DFT results

- (2,4-dimethylpentadienyl)(ethylcyclopentadienyl)ruthenium adsorbed on bare Mo(110), non-dissociative adsorption, θ = 0.89 nm⁻²: vdW-DF2 (remark: partly dissociated, with a bond stretched by over 18%) shortest bond from adsorbate Ru to surface Mo 2.77 Å
- (benzene)(1,3-cyclohexadiene)ruthenium adsorbed on bare β-Mo2N(001), coverage 0.69 per nm², intact: r2SCAN+rVV10 (remark: partly dissociated, with a bond stretched by over 18%; the surface is metastable, as it has a lower form) shortest bond from adsorbate Ru to surface Mo 2.68 Å, shortest bond from adsorbate C to surface Mo 2.26 Å, shortest bond from adsorbate H to surface Mo 2.04 Å, largest change in Ru-C bond length on adsorption 2.774 Å, largest change in C-C bond length on adsorption 0.073 Å, largest change in C-H bond length on adsorption 0.056 Å